Formula & Space group & Case & Functional & Remark & Result & experimental value \\
\hline
Hg2Cd2Se3Te & Pm & -1.5% biaxial strain in the (100) plane & r2SCAN & - & lowest zone-centre optic mode frequency (negative when imaginary) 16.93 cm-1 & - \\
chalcopyrite CuInTe$_{2}$ & - & - & r²SCAN+rVV10 & doubtful: it includes the strain energy of another functional's geometry & heat of formation -0.34 eV per atom & formation enthalpy = -107.1 kJ/mol \\
BiInO$_{3}$ & Pna2$_{1}$ & (010) plane strained biaxially by +1.5% & HSE06 & - & calculated direct band gap 4.381 eV & - \\
Sr$_{2}$TiGeO$_{6}$ & Fm$\bar{3}$m & - & PBEsol & - & static dielectric constant κ 38.9 & - \\
Ge7C & Amm2 & +0.8% biaxial strain in the (001) plane & r2SCAN & - & electronic density of states near the Fermi level (within about 0.2 eV) 0.101 states/eV per atom; E(ε) − E(0) 1.191 meV atom⁻¹; average in-plane stress (σ$_{xx}$ + σ$_{yy}$)/2 (tensile > 0) 1.181 GPa & - \\
TiIrRhIn & I$\bar{4}$m2 & - & WC & - & electronic density of states near the Fermi level (within about 0.2 eV) 0.306 states/eV per atom; Fermi-surface average of v$_{F}$ 6.087 10⁵ m/s & - \\
Zr$_{2}$RuSi$_{2}$ & P4/mbm & - & r2SCAN & - & cell length a 6.334 Å; lattice parameter c 4.150 Å; calculated density 6.776 g/cc; avg. NN distance r$_{NN}$ 2.540 Å & - \\
YAlO$_{2}$S & P4mm & - & LMBJ & - & CBM effective mass 0.57 m0 & - \\
Li$_{2}$BaGeSe$_{2}$S$_{2}$ & Fmm2 & - & GW (G₀W₀@PBEsol) & - & calculated direct band gap 3.151 eV & - \\
Sr$_{2}$IrPtN$_{2}$ & Pmmm & - & PBEsol & - & longitudinal wave velocity of the polycrystalline aggregate 4.586 km/s; S-wave velocity of the polycrystalline material 2.470 km/s; elastic Debye temperature θ$_{D}$ 312.1 K & - \\
KRuO$_{3}$ & P4/mmm & - & PBEsol & - & phonon contribution to the basal-plane electrical resistivity at 300 K 11.18 micro-ohm cm; phonon-limited resistivity along the c axis at 300 K 13.42 micro-ohm cm; λ 0.380; mean free path of electrons at 300 K 6.783 nm & - \\
Mg2Cd3S3Se2 & R3m & -1.5% biaxial strain in the (0001) plane & HSE06 & - & cell length a 4.108 Å; lattice parameter c 51.88 Å; calculated density 4.205 g/cc; avg. NN distance r$_{NN}$ 2.526 Å; minimum first-shell distance around Se 2.572 Å; longest Se–neighbour distance in the first coordination sphere 2.639 Å & - \\
Ta$_{4}$Cr$_{3}$ & P6/mmm & - & HSE06 & - & C$_{33}$ 399.8 GPa; C$_{44}$ 63.52 GPa; VRH Poisson's ratio 0.345; longitudinal wave velocity of the polycrystalline aggregate 5.063 km/s; S-wave velocity of the polycrystalline material 2.466 km/s; elastic Debye temperature θ$_{D}$ 332.6 K & - \\
HfTi$_{4}$S$_{10}$ & C2/m & (001) plane strained biaxially by +1.6%, remaining dimensions unchanged & rVV10 & without LO-TO splitting & highest-frequency Γ mode without LO–TO splitting 342 cm-1 & - \\
HfAu$_{2}$Ga & P4/mmm & - & SevenNet-l3i5 (machine-learned potential) & doubtful: it relaxed to a cell whose proportions differ from the given one's by over 8% & C$_{11}$ 102.7 GPa; C$_{12}$ 90.09 GPa; C$_{13}$ 71.10 GPa; C$_{33}$ 89.79 GPa; C$_{44}$ -17.52 GPa & - \\
CrCu$_{3}$ & Fm$\bar{3}$m & - & r2SCAN & not the ground state & calculated density 8.086 g/cc; avg. NN distance r$_{NN}$ 2.529 Å; cell length a 5.841 Å; average distance from the Cr site to its 8 nearest neighbors 2.529 Å & - \\